{"formula": "protonolysis reaction Zn(C₂H₅)(NH₂)(g) + NH₃(g) → Zn(NH₂)₂(g) + C₂H₆(g)", "xc": "PBE0-D3(BJ)//ωB97X-D3(BJ)", "remark": "the same calculation in ωB97M-V missed its lab check on activation energies", "activation enthalpy at 298 K (from separated reactants, singlet path) [kJ/mol]": 95.3}
{"formula": "Si2H6 adsorbed on Si-terminated MnP-type RhSi(011) (axes b < a < c) precovered with 4.4 PF3 per nm²", "case": "simulation cell of 1.58 nm² in the surface plane", "xc": "RPBE//rev-vdW-DF2", "remark": "the same calculation in rev-vdW-DF2 missed its lab check on clean surfaces; an adsorbed state may be short-lived; it binds differently on the clean surface", "change in adsorption energy from the clean surface (positive if weaker) [eV]": 0.10}
{"formula": "H₂-based thermal ALD of ruthenium from [Ru(η⁶-p-cymene)(η⁴-1,3-cyclohexadiene)] on Ru(10-11)", "case": "doses: 10 Pa for 2 s then 100 Pa for 10 s, with 5 s purges, chd: 1,3-cyclohexadiene, cymene: p-cymene", "xc": "a mean-field microkinetic model on r2SCAN+rVV10//rev-vdW-DF2 (worse than guessing on published processes)", "remark": "this model missed its lab check; the model has no sink for the precursor's carbon, so any that stays limits growth; no growth of Ru; that may be false, as this functional puts deposition too far uphill", "net Ru growth per cycle (100 °C) [atoms/nm²]": 0.00}
{"formula": "a single Zn adatom on bare monoclinic HfO2(-111)", "xc": "HSE06//r2SCAN+rVV10", "remark": "the same calculation in r2SCAN+rVV10 missed its lab check on barriers", "hopping diffusion barrier in the easiest direction [eV]": 0.097, "hopping diffusion barrier in the second easiest direction [eV]": 0.107}
{"formula": "amorphous In-Ga-Zn oxide (In:Ga:Zn = 3:1:1)", "case": "O atom (neighbours Ga at 1.87 Å (which has 4 O), In at 2.19 Å (5 O), In at 2.26 Å (3 O), In at 2.29 Å (6 O); 2.47 Å from the defect) at an O vacancy with one H 2.7 Å away (charge -1; as H on metal; the missing O was bonded to 2 In and 1 Ga; the metals nearest to the vacant site are In at 1.5 Å, Ga at 1.7 Å, In at 2.9 Å, Zn at 3.2 Å and In at 3.3 Å)", "xc": "LAK ΔSCF on r2SCAN geometries", "remark": "not checked against measurements; a learned potential made the glass; metals trap two of the electrons, and in HSE06 such forms are almost never as stable as charge +1; includes a lasting rearrangement of the glass; without the cell's charged background, about 0.2 eV higher per unit of positive charge", "core-level O 1s binding-energy shift (relative to its element's mean in the defect-free film) [eV]": 0.58}
{"formula": "the product complex of the gas-phase protolysis Ru(Me-amd)2(CO)2 + (CH3)2NNH2 → Ru(CH3N(CH3)NH)(Me-amd)(CO)2 + HMe-amd", "case": "singlet; HMe-amd: N,N'-dimethylacetamidine, Me-amd: N,N'-dimethylacetamidinate", "xc": "ωB97X-D3(BJ)", "Ru-N distance (bond that the reaction breaks) [Å]": 2.19, "Ru-N Mayer bond order (bond that the reaction breaks)": 0.37, "H-N distance (bond that the reaction breaks) [Å]": 1.65, "H-N Mayer bond order (bond that the reaction breaks)": 0.23, "Ru-N distance (bond that the reaction forms) [Å]": 2.08, "Ru-N Mayer bond order (bond that the reaction forms)": 0.72}
{"formula": "(100) surface of Si₀.₅Ge₀.₅ in the 2×1 reconstruction with one H at each end of every dimer", "case": "etch step (*Ge)2(*SiH)Ge• + C2F6(g) → (*Ge)2(*SiH)GeF + CF3(CF2)(g) (the dangling bond taking F from C2F6), periodic slab with a lateral area of 1.22 nm²", "xc": "HSE06-D3(BJ)//r2SCAN+rVV10", "remark": "not checked against measurements; one random arrangement of the alloy", "adsorption energy before reaction (negative if bound) [eV]": -0.20, "reaction energy (from the separated reactants to the separated products) [eV]": 0.56, "reaction energy (from the separated reactants to the adsorbed products, before desorption) [eV]": 0.32, "desorption energy of the gaseous product [eV]": 0.23}
{"formula": "short-circuited Pt(001)/BaTiO₃(001)/Pt(001) capacitor with a tetragonal P4mm film", "case": "25-cation-plane film with BaO termination, fcc Pt electrodes coherently strained to the film, sharp interfaces, single domain", "xc": "RPBE on r2SCAN+rVV10 geometries", "remark": "the same calculation in HSE06 missed its lab check", "electron barrier (interface that the polarization points away from) [eV]": 0.50, "electron barrier (interface that the polarization points toward) [eV]": 0.93, "hole barrier (interface that the polarization points away from) [eV]": 1.42, "hole barrier (interface that the polarization points toward) [eV]": 0.98}
{"formula": "SiHCl₃* dissociation to SiCl₃* + H* on the (112) face of Si-terminated tetragonal MoSi₂ carrying 2.4 (CH₃)₃CN per nm²", "case": "simulation cell of 1.65 nm² in the surface plane", "xc": "rev-vdW-DF2", "remark": "this method missed its lab check on clean surfaces' barriers; the barrier may be too low, as DFT didn't follow the whole path", "activation barrier from the adsorbed reactant [eV]": 0.61, "energy of the transition state relative to the gas-phase reactant [eV]": 0.24}
{"formula": "4H-SiC", "sg": "P6₃mc, No. 186", "case": "(Cl_C–Si_C) defect complex, 4H phase, q = +3, C lattice site with 4 C–Si distances of 1.89 Å", "xc": "DFT-r2SCAN", "remark": "such values missed their lab check", "initial-state C 1s binding-energy shift from the perfect crystal (one atom 2.7 Å from the defect's centre) [eV]": 1.35, "initial-state C 1s binding-energy shift from the perfect crystal (one atom 3.5 Å from the defect's centre, the lower in value of 2 sorts there) [eV]": 1.33, "initial-state C 1s binding-energy shift from the perfect crystal (one atom 3.5 Å from the defect's centre, the higher in value of 2 sorts there) [eV]": 1.40, "initial-state C 1s binding-energy shift from the perfect crystal (mean over 2 atoms 4.1 Å from the defect's centre, the lower in value of 2 sorts there) [eV]": 0.82, "initial-state C 1s binding-energy shift from the perfect crystal (mean over 3 atoms 4.1 Å from the defect's centre, the higher in value of 2 sorts there) [eV]": 1.30, "initial-state C 1s binding-energy shift from the perfect crystal (one atom 4.6 Å from the defect's centre) [eV]": 1.24}
{"formula": "oxygen vacancy with 2 incorporated hydrogen atoms near the interface of monoclinic HfO₂(001) on amorphous SiO₂", "case": "5.9 Å from interface 1, on the monoclinic HfO₂ side", "xc": "DFT-HSE06", "remark": "one site in one model; its depth differs with its charge", "net spin moment (charge state -3) [μB]": 1, "largest Hirshfeld spin of one atom, on Hf (charge state -3) [μB]": 0.43}
{"formula": "the reaction SiCl* → Cl* + Si* on Ni-terminated δ-Ni2Si(100) (axes b < a < c) precovered with 3.8 SiCl per nm²", "case": "1.05 nm² cell", "xc": "r2SCAN+rVV10//rev-vdW-DF2", "remark": "the same calculation in rev-vdW-DF2 missed its lab check on clean surfaces' barriers", "activation barrier from the adsorbed reactant [eV]": 0.77, "reverse activation barrier from the separately adsorbed products [eV]": 0.55}